First-principles data

1. Nb5Si3 [I4/mcm]: r2SCAN, from the optical spectrum plasma energy of the free electrons 3.71 eV
2. NbIrGe [Pnma]: r2SCAN, from the optical spectrum plasma energy of the free electrons 1.82 eV
3. Lu2CoGa8 [P4/mmm], wavelength: 633, thickness: 10: r2SCAN, from the optical spectrum plasma energy of the free electrons 5.24 eV
4. Fe7Co [Im-3m], wavelength: 633, thickness: 10: r2SCAN, from the optical spectrum plasma energy of the free electrons 6.21 eV
5. Nd2RhAg [P2_1/m]: r2SCAN, from the optical spectrum plasma energy of the free electrons 3.80 eV
6. ZrTa5C5 [C2/m]: r2SCAN, from the optical spectrum plasma energy of the free electrons 3.92 eV
7. HoFe2Si2 [I4/mmm]: r2SCAN, from the optical spectrum plasma energy of the free electrons 4.00 eV
8. Rh3Al4 [R-3m]: r2SCAN+D4, from the optical spectrum plasma energy of the free electrons 5.48 eV
9. Sr2Au3In4 [P-62m]: r2SCAN, from the optical spectrum plasma energy of the free electrons 2.88 eV
10. Zr3GaC4 [Pm-3m]: r2SCAN, from the optical spectrum plasma energy of the free electrons 4.82 eV
11. Ti5CoSb2 [I4/mcm]: r2SCAN, from the optical spectrum plasma energy of the free electrons 2.18 eV
12. Ta6Nb5Rh [Immm], wavelength: 633, thickness: 10: PBEsol, from the optical spectrum plasma energy of the free electrons 6.08 eV
13. BiSc3Te2 [R-3m]: r2SCAN, from the optical spectrum plasma energy of the free electrons 2.88 eV
14. Sc2HCl2 [C2/m]: r2SCAN, from the optical spectrum plasma energy of the free electrons 1.29 eV
15. Sc4GeSe3 [I4/mmm]: r2SCAN, from the optical spectrum plasma energy of the free electrons 4.20 eV
16. Ti2In2N [R-3m]: r2SCAN, from the optical spectrum plasma energy of the free electrons 3.78 eV